## Na3SeF [Pm-3m, #221]
DFT (r2SCAN) results
formation energy: -1.92 eV/atom

## Sr3SbBr3 [P2_1/m, #11]
DFT (r2SCAN) results
formation energy: -2.01 eV/atom